DFT results

| Formula | System | Method | Remark | C_Q (e²qQ/h) of ¹¹⁵In [MHz] |
|---|---|---|---|---|
| glassy InGaZnO4 | In atom (bonded to 6 O; 3.20 Å from the defect) at interstitial H (charge -1; as H on metal; nearest metals Ga at 1.6 Å, In at 2.5 Å, In at 2.8 Å, In at 3.1 Å and Ga at 3.2 Å) | LAK on r2SCAN geometries | such values missed their lab check, which had only other elements; a learned potential made the glass; usually not the lowest form at this charge | -136 |